When VNbMoP<sub>3</sub> in R3, no. 146 is calculated with PET-MAD-S 1.6 (machine-learned potential), the bulk modulus is 182 GPa.
We ran HISS on TiZn<sub>2</sub>Sb in P4/mmm, no. 123 and found that its bulk modulus is 96 GPa.